DFT results

Q: What does r²SCAN give for La<sub>4</sub>In<sub>4</sub>O<sub>11</sub> (P1)?
A: The ΔE<sub>f</sub> is -2.69 eV per atom.

Task: estimate the r²SCAN result for ScNi<sub>3</sub>Si<sub>2</sub> (Pmmn).
Answer: magnetic moment per atom 0.00 μ_B/atom

Q: What does HSE06 give for Ca6ZrO8 (Fm-3m)?
A: The energy released on reaction with ice is 0.52 eV per molecule.

Task: estimate the r2SCAN+rVV10 result for Ga3S4 (P-43m).
Answer: energy width ΔE of the transparent range above the lowest plasmon resonance 1.14 eV, spectral width of the hyperbolic region 0.00 eV, CIELAB chroma C*<sub>ab</sub> 22, lightness L* 35, CIELAB red–green component -7 and CIELAB yellow-blue coordinate b* -21

In the lab, ZnS0.5Te0.5 (alloy) shows a band gap of 2.36 eV.
Task: estimate the G₀W₀@r2SCAN result for Zn<sub>2</sub>TeS (P-4m2).
Answer: electron energy at the onset of rapid impact ionization from G0W0 7.5 eV, calculated G₀W₀ bandgap E<sub>g</sub> entering the impact ionisation rates 2.27 eV, hole energy at the onset of rapid impact ionization from G₀W₀ 10.9 eV and hot-electron lifetime 15 eV above the conduction band edge (G0W0) 0.66 fs

Q: What does r²SCAN give for Sr<sub>3</sub>ZnO (Pm-3m)?
A: The B<sub>0</sub> is 37 GPa.

Q: What does r2SCAN, harmonic give for Pt2RhGe (Fmmm)?
A: The lowest Γ-point optical phonon frequency (r2SCAN, negative if imaginary) is 33 cm⁻¹, the highest optical phonon frequency at the Gamma point calculated with r2SCAN without LO/TO splitting is 271 cm⁻¹, the minimum r2SCAN phonon frequency at cell-doubling zone-boundary points (negative if imaginary) is 40 cm⁻¹, the r²SCAN minimum phonon frequency (negative if imaginary, otherwise set to 0) is 0 cm⁻¹, the maximum phonon wavenumber at the r2SCAN level is 271 cm⁻¹ and the average phonon frequency ⟨ω⟩ calculated with r2SCAN is 137 cm⁻¹.

Task: estimate the r2SCAN+U result for Sr<sub>7</sub>Mn<sub>7</sub>O<sub>20</sub> (P2/m).
Answer: magnetic moment per atom 0.00 μ_B/atom

Task: estimate the r2SCAN+rVV10 result for Ag<sub>4</sub>TeO<sub>5</sub> (C2/c).
Answer: ΔE<sub>f</sub> -0.58 eV per atom

Task: estimate the r2SCAN+rVV10 result for the (102) surface of Ag2AlBS4 (I-4).
Answer: E<sub>surf</sub> 0.64 J/m2

Task: estimate the r2SCAN+U result for the (201) face of ludwigite-type Ni<sub>2</sub>AlO<sub>2</sub>(BO<sub>3</sub>).
Answer: E<sub>surf</sub> 1.29 J/m2

Q: What does r²SCAN give for PrScGe (I4/mmm)?
A: The spectral width of the hyperbolic region is 0.00 eV, the CIELAB chroma C*<sub>ab</sub> is 3, the lightness L* is 74, the CIELAB red–green component is 3, the CIELAB yellow-blue coordinate b* is 1 and the lowest plasma energy ħω_p over all polarisations is 1.49 eV.

Task: estimate the HSE06 result for Ni<sub>2</sub>AuTeO<sub>6</sub> (P1) (remark: without scattering by spins).
Answer: HSE06 lattice thermal conductivity in the a direction at 300 K from the phonon BTE 6.72 W m⁻¹ K⁻¹, κ<sub>ph</sub>,b (300 K, HSE06 BTE) 5.41 W m⁻¹ K⁻¹, c-axis lattice thermal conductivity at 300 K from the Boltzmann transport equation with HSE06 6.03 W m⁻¹ K⁻¹, Tr(κ<sub>L</sub>)/3 of the isotope-pure crystal at 300 K from the phonon Boltzmann equation with HSE06 5.72 W m⁻¹ K⁻¹ and lattice contribution to the thermal conductivity at 300 K, maximum over all directions (Boltzmann transport, HSE06) 6.93 W m⁻¹ K⁻¹

Task: estimate the r²SCAN result for Os<sub>2</sub>TaAl (Fm-3m).
Answer: crystal density 16.49 g/cm³, formation energy with respect to competing phases -185 meV atom⁻¹, cohesive energy (E<sub>coh</sub>) 7.60 eV per atom and density of states at the Fermi energy 0.03 per eV per atom

Q: What does r²SCAN give for a (113)-oriented TiTaAl<sub>6</sub> surface (P4/mmm)?
A: The vacuum work function is 4.18 eV.

Q: What does G₀W₀@r2SCAN give for Ni<sub>3</sub>GeH (Pm-3m)?
A: The hot-electron lifetime at 2 eV (G0W0) is 5.8 fs, the electron inelastic mean free path λ at 2 eV in the G0W0 approximation is 5.1 nm, the electron inelastic mean free path λ at 5 eV in the G0W0 approximation is 2.3 nm, the hot-hole lifetime at 2 eV (G0W0) is 3.7 fs and the hole IMFP at 2 eV (G0W0) is 0.5 nm.